Q: What does r2SCAN give for TaCrNi6 (space group Pmm2, no. 25)?
A: The shortest Ni–Ni bond length is 2.43 Å, the Cr–Ni nearest-neighbor distance is 2.50 Å and the Ta–Ni nearest-neighbor distance is 2.52 Å.